First-principles data

Task: estimate the PW6B95-D3(BJ)//ωB97X-D3(BJ) result for the gas-phase oxidative addition Ir(C2H4)(acac) + HCl → IrH(C2H4)(acac)Cl (acac: acetylacetonate) (remark: the same calculation in ωB97M-V missed its lab check on transition metals' reaction enthalpies).
Answer: enthalpy change of the reaction at 298 K -190.8 kJ mol⁻¹

Task: estimate the ωB97M-V//PBE0-D3(BJ) result for the gas-phase reaction Al(CH3)2Cp → Al(cyclo[CCHCHCHCH])(CH3) + CH4 (remark: not checked against measurements).
Answer: reaction enthalpy ΔrH at T = 298 K 202.7 kJ mol⁻¹

Task: estimate the PBE0-D3(BJ)//ωB97X-D3(BJ) result for the gas-phase reaction WCl5 + Si(NH2)3 → WCl4 + SiCl(NH2)3 (second reactant: a molecular model of a K centre, which is a threefold Si with an unpaired electron; surface modeled: silicon nitride) (remark: not checked against measurements; the pair has a much lower bound form, so the molecule may stay on the site instead; strong spin-orbit coupling is left out).
Answer: enthalpy change of the reaction at 298 K -232.3 kJ mol⁻¹

Task: estimate the CCSD(T)//ωB97X-D3(BJ) result for the gas-phase ligand exchange Al(CH3CH(CH3)O)(CH3)2 + AlH3 → AlH(CH3)2 + AlH2(CH3CH(CH3)O) (remark: not checked against measurements).
Answer: enthalpy change of the reaction at 298 K 3.6 kJ mol⁻¹

Task: estimate the ωB97M-V//ωB97X-D3(BJ) result for the gas-phase abstraction Ru(chd)(CO)3 + H → Ru(cyclo[CH2CHCHCHCHCH])(CO)3 + H2 (chd: 1,3-cyclohexadiene) (remark: this method missed its lab check on transition metals' reaction enthalpies).
Answer: enthalpy change of the reaction at 298 K -66.1 kJ mol⁻¹, ΔG of reaction at 100 °C and 1 bar -80.1 kJ mol⁻¹, ΔG of reaction at 200 °C and 1 bar -84.0 kJ mol⁻¹, ΔG of reaction at 300 °C and 1 bar -87.9 kJ mol⁻¹ and ΔG of reaction at 400 °C and 1 bar -91.9 kJ mol⁻¹

Q: What does ωB97M(2)//PBE0-D3(BJ) give for the gas-phase reaction Zn(C2H5)F → ZnF + C2H5 (remark: not checked against measurements)?
A: The reaction enthalpy ΔrH at T = 298 K is 298.7 kJ mol⁻¹.

Task: estimate the PW6B95-D3(BJ)//ωB97X-D3(BJ) result for the gas-phase reaction RuO4 + Si(OOH)(OSiH3)3 → RuO3(OOSi(OSiH3)3)(OH) (second reactant: a molecular model of a hydroperoxide; surface modeled: silica) (remark: not checked against measurements; a species has a lower, rearranged form).
Answer: enthalpy change of the reaction at 298 K 60.0 kJ mol⁻¹

Q: What does ωB97M(2)//PBE0-D3(BJ) give for the gas-phase reaction Ti(NMe2)3(OEt) → TiH(NMe2)3 + MeCHO (remark: not checked against measurements)?
A: The reaction enthalpy ΔHr at T = 298 K is 224.0 kJ mol⁻¹.

Task: estimate the ωB97M(2)//PBE0-D3(BJ) result for the gas-phase reaction Si3H8 + HF → SiH(SiH3)2F + H2.
Answer: reaction enthalpy ΔHr at T = 298 K -94.3 kJ mol⁻¹

Q: What does CCSD(T)//ωB97X-D3(BJ) give for the abstraction reaction Zn(C2H5)2 + OH → Zn(CH3CH)(C2H5) + H2O in the gas phase?
A: The enthalpy change of the reaction at 298 K is -95.7 kJ mol⁻¹.

Q: What does r2SCAN-D4//ωB97X-D3(BJ) give for the gas-phase proton-transfer reaction NbF5 + H2O2 → Nb(OOH)F4 + HF (remark: the same calculation in ωB97M-V missed its lab check on transition metals' reaction enthalpies)?
A: The enthalpy change of the reaction at 298 K is 3.7 kJ mol⁻¹.

Task: estimate the optB88-vdW//PBE0-D3(BJ) result for the gas-phase reaction Al(CH3CH(CH2)CH3)2(MeCp) → Al(CH3CH(CH2)CH3)(MeCp)(CH3) + CH3CHCH2 (remark: not checked against measurements).
Answer: reaction enthalpy ΔrH at T = 298 K 75.7 kJ mol⁻¹